Al5Ni2Co2Ir [P4mm] / MS-B86bl / theoretical bandgap: 0.00 eV
Zr2MnIn2S6 [C2/m], neutral copper interstitial (Cu(i)), 33-atom cell, μi = μi(pure element) / SCAN+rVV10 (remark: not the ground state; doubtful: it includes the strain energy of another functional's geometry) / energy of formation: 1.02 eV
MoTi4HfN6 [C2/m] / optB86b-vdW / density of states N(E) averaged over approximately EF ± 0.4 eV: 0.421 states/eV per atom
Zn2CdMg3Te6 [P1], tellurium-site sulfur (S(Te)) (site 5 of 6), 1 in every 24 substituted / SevenNet-0 (machine-learned potential) / energy of substitution: -0.67 eV
RhYPO(100) [P4/nmm], 11.7 Å thick film / MACE-MPA-0 (machine-learned potential) / E_surf: 1.03 J/m2
AuPd2Hf(110) [P4/mmm], 9.7 Å thick film / HSE06 / theoretical bandgap: 0.00 eV
Ti5S4 [I4/m], Se substituting for S, 1 in 12 / HSE06 / density of states N(E) averaged over approximately EF ± 0.4 eV: 0.529 states/eV per atom
Al2NP [Pmn21], neutral hydrogen interstitial (H(i)), cell size N_atoms = 32 / LDA (remark: doubtful: the moment doesn't fit the electron count, so bands are partly filled on this k-mesh) / theoretical width of the largest electronic gap close to EF: 0.227 eV / theoretical energy gap between occupied and unoccupied states: 0.000 eV
ZnZr5Sb3 [P63/mcm], zinc-site lithium (Li(Zn)), 1 in every 4 substituted / r2SCAN / a-axis lattice constant: 8.637 Å / lattice parameter c: 5.850 Å / mean distance between the dopant and its 8 nearest neighbours: 2.815 Å / ΔV/V (per-atom volumes): -0.025 %
AlGa4Pd [I4/mcm], neutral antisite gallium on the palladium sublattice (Ga(Pd)), cell size N_atoms = 24 / r²SCAN+rVV10+SOC (remark: doubtful) / density of states N(E) averaged over approximately EF ± 0.4 eV: 0.269 states/eV per atom
Al3AgTi2 [R-3m], neutral silver-site vacancy (V(Ag)), 24-atom cell, μi = μi(pure element) / PBEsol / energy of formation: 1.20 eV
AlGa3As2Sb2 [Pm], neutral antisite arsenic on the antimony sublattice (As(Sb)) (next to 4 Ga), cell size N_atoms = 32 / evGW@r²SCAN / theoretical width of the largest electronic gap close to EF: 0.575 eV / theoretical energy gap between occupied and unoccupied states: 0.575 eV